crystal  symmetry  system  method  remark  valence band maximum below the vacuum level [eV]
lead(II) bromide  P6₃mc  2D sheet, number of layers: 3  rev-vdW-DF2  doubtful  7.07